Simulation summary

[HSE] alpha-quartz SiO2, zinc substituting for silicon (Zn_Si), charge -1, spin 1/2, about C2 symmetry, nucleus: O with 2 Si at 1.61 to 1.63 Å, 2.56 Å from the atom with the most spin, mean of 2 alike: principal component of A(¹⁷O) with the smallest absolute value = 1.60 MHz, oxygen-17 hyperfine interaction tensor eigenvalue with the middle absolute value = 1.67 MHz, oxygen-17 hyperfine interaction tensor eigenvalue farthest from zero = -2.60 MHz, core-polarization contribution to the ¹⁷O isotropic hyperfine coupling constant = 1.06 MHz
[HSE] m-HfO2, tantalum substituting for hafnium (Ta_Hf), charge -1, spin 1, about C1 symmetry, nucleus: O with 3 Hf at 2.12 to 2.24 Å and 1 Ta at 2.21 Å, 2.21 Å from the atom with the most spin: principal component of A(¹⁷O) with the smallest absolute value = 1.99 MHz, oxygen-17 hyperfine interaction tensor eigenvalue with the middle absolute value = -4.35 MHz, oxygen-17 hyperfine interaction tensor eigenvalue farthest from zero = 5.21 MHz, core-polarization contribution to the ¹⁷O isotropic hyperfine coupling constant = 1.05 MHz
[HSE] B4 ZnO, oxygen–zinc divacancy (Vac_O–Vac_Zn), charge +2, spin 1, about Cs symmetry, nucleus: O with 3 Zn at 1.90 to 1.91 Å, 3.38 Å from the atom with the most spin: principal component of A(¹⁷O) with the smallest absolute value = -0.89 MHz, oxygen-17 hyperfine interaction tensor eigenvalue with the middle absolute value = -2.73 MHz, oxygen-17 hyperfine interaction tensor eigenvalue farthest from zero = -16.8 MHz, core-polarization contribution to the ¹⁷O isotropic hyperfine coupling constant = 5.02 MHz
[HSE] α-Al2O3 in R-3c, Sb on Al's site, charge +1, spin 1/2, about C3 symmetry, nucleus: O with 3 Al at 1.89 to 2.03 Å and 1 Sb at 2.11 Å, 2.11 Å from the atom with the most spin, mean of 3 alike (remark: this charge is never the stable one): principal component of A(¹⁷O) with the smallest absolute value = -21.0 MHz, oxygen-17 hyperfine interaction tensor eigenvalue with the middle absolute value = -21.1 MHz, oxygen-17 hyperfine interaction tensor eigenvalue farthest from zero = -44.6 MHz, core-polarization contribution to the ¹⁷O isotropic hyperfine coupling constant = 5.90 MHz
[HSE] anatase TiO2 in I41/amd, Al on Ti's site, charge +1, spin 1, about Cs symmetry, nucleus: O with 3 Ti at 1.92 to 2.00 Å, 2.78 Å from the atom with the most spin, mean of 2 alike (remark: a lower, rearranged state exists): principal component of A(¹⁷O) with the smallest absolute value = -0.62 MHz, oxygen-17 hyperfine interaction tensor eigenvalue with the middle absolute value = -0.70 MHz, oxygen-17 hyperfine interaction tensor eigenvalue farthest from zero = -8.91 MHz, core-polarization contribution to the ¹⁷O isotropic hyperfine coupling constant = 2.24 MHz
[HSE] hafnon (HfSiO4), oxygen vacancy defect (Vac_O), charge -3, spin 1/2, about Cs symmetry, nucleus: O with 1 Si at 1.77 Å and 2 Hf at 2.09 to 2.20 Å, 3.76 Å from the atom with the most spin (remark: the state is in doubt): principal component of A(¹⁷O) with the smallest absolute value = -0.93 MHz, oxygen-17 hyperfine interaction tensor eigenvalue with the middle absolute value = 3.40 MHz, oxygen-17 hyperfine interaction tensor eigenvalue farthest from zero = 4.11 MHz, core-polarization contribution to the ¹⁷O isotropic hyperfine coupling constant = 0.81 MHz
[HSE] InGaZnO4 in P2/m, #10, zinc-zinc pair (Zn_Ga–Zn_Ga), Ga and Zn ordered in rows, charge +1, spin 3/2, about Cs symmetry, nucleus: O with 2 Ga at 1.91 to 2.15 Å and 2 Zn at 1.98 to 2.01 Å, 4.32 Å from the atom with the most spin, mean of 2 alike: principal component of A(¹⁷O) with the smallest absolute value = 0.24 MHz, oxygen-17 hyperfine interaction tensor eigenvalue with the middle absolute value = 0.35 MHz, oxygen-17 hyperfine interaction tensor eigenvalue farthest from zero = -13.0 MHz, core-polarization contribution to the ¹⁷O isotropic hyperfine coupling constant = 3.74 MHz
[HSE] β-Ga2O3 in C2/m, As on O's site, charge +2, spin 1/2, on the O site with 3 Ga at a mean 1.91 Å, about C1 symmetry, nucleus: O with 4 Ga at 1.89 to 2.14 Å, 3.03 Å from the atom with the most spin (remark: this charge is never the stable one): principal component of A(¹⁷O) with the smallest absolute value = -10.8 MHz, oxygen-17 hyperfine interaction tensor eigenvalue with the middle absolute value = -11.1 MHz, oxygen-17 hyperfine interaction tensor eigenvalue farthest from zero = -27.5 MHz, core-polarization contribution to the ¹⁷O isotropic hyperfine coupling constant = 4.19 MHz
[HSE] baddeleyite (ZrO2), iron substituting for zirconium (Fe_Zr), charge +2, spin 3, about C1 symmetry, nucleus: O with 1 Fe at 1.85 Å and 2 Zr at 2.11 Å, 1.85 Å from the atom with the most spin: principal component of A(¹⁷O) with the smallest absolute value = -2.65 MHz, oxygen-17 hyperfine interaction tensor eigenvalue with the middle absolute value = 3.90 MHz, oxygen-17 hyperfine interaction tensor eigenvalue farthest from zero = -8.00 MHz, core-polarization contribution to the ¹⁷O isotropic hyperfine coupling constant = -0.20 MHz
[HSE] ordered Hf0.5Zr0.5O2 in Pc, #7, oxygen-oxygen pair (O_i–O_i), polar orthorhombic phase, Hf and Zr in alternate (001) planes, charge -1, spin 1/2, about C1 symmetry, nucleus: O with 1 Zr at 2.06 Å and 2 Hf at 2.07 to 2.18 Å, 2.55 Å from the atom with the most spin (remark: this charge is never the stable one): principal component of A(¹⁷O) with the smallest absolute value = -0.57 MHz, oxygen-17 hyperfine interaction tensor eigenvalue with the middle absolute value = -0.65 MHz, oxygen-17 hyperfine interaction tensor eigenvalue farthest from zero = -14.3 MHz, core-polarization contribution to the ¹⁷O isotropic hyperfine coupling constant = 3.64 MHz
[HSE] sinoite (Si2N2O), vacancy-hydrogen pair (Vac_N–H_i), charge +1, spin 1/2, about C1 symmetry, nucleus: O with 2 Si at 1.60 to 1.66 Å, 1.6 Å from the atom with the most spin (remark: this charge is never the stable one): principal component of A(¹⁷O) with the smallest absolute value = -48.4 MHz, oxygen-17 hyperfine interaction tensor eigenvalue with the middle absolute value = -49.1 MHz, oxygen-17 hyperfine interaction tensor eigenvalue farthest from zero = -62.8 MHz, core-polarization contribution to the ¹⁷O isotropic hyperfine coupling constant = 2.57 MHz
[HSE] bixbyite In2O3, fluorine in an interstitial position (F_i), charge 0, spin 1/2, about C1 symmetry, nucleus: O with 3 In at 2.11 to 2.27 Å and 1 F at 2.26 Å, with the most spin: principal component of A(¹⁷O) with the smallest absolute value = 78.0 MHz, oxygen-17 hyperfine interaction tensor eigenvalue with the middle absolute value = 78.6 MHz, oxygen-17 hyperfine interaction tensor eigenvalue farthest from zero = -310 MHz, core-polarization contribution to the ¹⁷O isotropic hyperfine coupling constant = 112 MHz